Computed values

We ran LAK on r2SCAN geometries on an In atom (bonded to 4 O; to 5 O without the defect; 3.85 Å from the defect) at an O vacancy (charge +2; the missing O was bonded to 1 In, 1 Ga and 2 Zn; nearest metals Zn at 2.2 Å, In at 2.5 Å, Ga at 2.7 Å, Zn at 3.0 Å and In at 3.5 Å) in amorphous InGaZnO4 (cooled at 3 K/ps) (remark: such values missed their lab check, which had only other elements; a learned potential made the glass; includes a lasting rearrangement of the glass) and found that its quadrupole coupling constant C_Q of ¹¹⁵In is 222 MHz.

We ran r2SCAN on an In atom (with a share of the trapped electrons; neighbours O at 2.15, 2.26, 2.29, 2.38 and 2.65 Å; nearest metal In at 3.04 Å; 4.92 Å from the defect) at an O vacancy holding one H (charge -1; as H on metal; the missing O was bonded to 3 In and 1 Zn; nearest metals In at 1.7 Å, Zn at 2.1 Å, In at 2.5 Å, In at 2.6 Å and In at 3.4 Å) in amorphous In-Ga-Zn oxide (In:Ga:Zn = 5:1:3) (remark: such values missed their lab check, which had only other elements; a learned potential made the glass; it may ionize in a larger cell; metals trap two of the electrons, and in HSE06 such forms are almost never as stable as charge +1) and found that its quadrupole coupling constant C_Q of ¹¹⁵In is -198 MHz and its ηQ is 0.82.

When an In atom (bonded to 5 O; 3.69 Å from the defect) at interstitial H (charge +1; as a hydroxyl; nearest metals Ga at 2.4 Å, Ga at 2.4 Å, In at 2.9 Å, In at 3.1 Å and Ga at 3.1 Å) in a-InGaZnO (In:Ga:Zn = 2:2:1) is calculated with r2SCAN (remark: such values missed their lab check, which had only other elements; a learned potential made the glass), the quadrupole coupling constant C_Q of ¹¹⁵In is 197 MHz and the ηQ is 0.85.

When an In atom (bonded to 6 O; 2.91 Å from the defect) at interstitial H (charge +1; as a hydroxyl; nearest metals In at 2.5 Å, In at 2.6 Å, In at 2.8 Å, In at 2.9 Å and In at 2.9 Å) in amorphous In-Ga oxide (In:Ga = 3:1) is calculated with r2SCAN (remark: such values missed their lab check, which had only other elements; a learned potential made the glass), the quadrupole coupling constant C_Q of ¹¹⁵In is 141 MHz and the ηQ is 0.79.